Simulation summary

| compound | space group | method | interband ε2 (0.5 eV) | interband ε2 (0.75 eV) | interband ε2 (1 eV) | interband ε2 (1.25 eV) | interband ε2 (1.5 eV) | interband ε2 (2 eV) |
|---|---|---|---|---|---|---|---|---|
| Yb$_{2}$InGe$_{2}$ | P4/mbm | r2SCAN | 38 | 56 | 31 | 20 | 23 | 17 |